Relaxed structures from a DFT study of the aqueous cleavage of the Si-N bond of SiF3-N(SiH3)2 (a cluster model of silicon nitride) by acid hydrolysis with H3O⁺; 1 further explicit water

They can include metastable forms and fragments. Learned potentials proposed many of the starting structures.

The reactants' complex (3 F, 11 H, 1 N, 2 O and 3 Si atoms, charge +1, singlet), relaxed in B3LYP-D4 in a continuum of water:
20
pbc="F F F"
F -2.293 0.618 -1.033
Si -1.832 0.152 0.416
F -1.364 1.463 1.189
F -3.147 -0.311 1.183
N -0.651 -1.032 0.308
Si 0.019 -1.774 1.773
Si -0.021 -1.624 -1.24
O 1.937 1.346 0.123
O 0.619 2.491 -1.542
H -0.714 -1.185 2.918
H 1.463 -1.473 1.873
H -0.184 -3.239 1.721
H 0.36 -0.487 -2.105
H 1.165 -2.443 -0.898
H -1.032 -2.457 -1.929
H -0.099 3.012 -1.139
H 2.803 1.785 0.204
H 1.521 1.396 1.003
H 0.192 1.842 -2.132
H 1.259 1.921 -0.691

The products' complex (3 F, 11 H, 1 N, 2 O and 3 Si atoms, charge +1, singlet), relaxed in B3LYP-D4 in a continuum of water:
20
pbc="F F F"
F 2.664 -1.376 -1.434
Si 2.582 0.192 -1.2
F 3.164 0.481 0.25
F 3.612 0.833 -2.226
N -1.475 -0.303 0.667
Si -0.438 -1.066 1.987
Si -1.623 -1.248 -0.917
O -0.321 2.269 0.095
O 1.102 0.708 -1.408
H -0.949 -2.442 2.128
H 0.936 -1.02 1.462
H -0.635 -0.24 3.191
H -2.76 -2.159 -0.695
H -1.87 -0.255 -1.975
H -0.347 -1.971 -1.06
H 0.12 2.732 0.827
H -2.424 -0.138 1.039
H -0.86 2.939 -0.357
H 0.631 1.4 -0.849
H -1.109 0.663 0.475

An intermediate (3 F, 11 H, 1 N, 2 O and 3 Si atoms, charge +1, singlet), relaxed in B3LYP-D4 in a continuum of water:
20
pbc="F F F"
F -1.161 -0.104 1.325
Si -0.164 0.49 0.205
F -0.834 0.952 -1.184
F 1.429 0.665 0.35
N 0.106 -1.292 -0.461
Si 0.515 -2.511 0.857
Si -1.238 -1.91 -1.557
O 1.131 4.022 0.382
O -0.343 2.109 0.941
H 1.357 -3.536 0.213
H -0.779 -3.055 1.308
H 1.226 -1.782 1.922
H -1.01 -1.335 -2.893
H -2.506 -1.487 -0.939
H -1.098 -3.381 -1.559
H 1.386 4.026 -0.557
H 0.945 -1.228 -1.061
H 1.968 3.983 0.876
H 0.3 2.922 0.687
H -1.232 2.449 1.147

An intermediate (3 F, 11 H, 1 N, 2 O and 3 Si atoms, charge +1, singlet), relaxed in B3LYP-D4 in a continuum of water:
20
pbc="F F F"
F -1.21 0.904 -1.199
Si 0.457 0.591 -1.067
F 0.811 2.097 -1.516
F 0.409 -0.515 -2.238
N 0.457 0.142 0.573
Si 1.486 -1.135 1.212
Si -0.682 0.89 1.689
O 2.406 0.251 -1.146
O -3.26 -0.613 -1.067
H 1.67 -2.198 0.2
H 0.772 -1.698 2.384
H 2.804 -0.628 1.659
H -1.985 0.181 1.705
H -0.895 2.303 1.302
H -0.082 0.83 3.042
H -3.435 -0.755 -0.112
H 2.784 -0.06 -1.99
H -3.082 -1.488 -1.473
H 3.006 0.938 -0.803
H -2.434 -0.037 -1.155
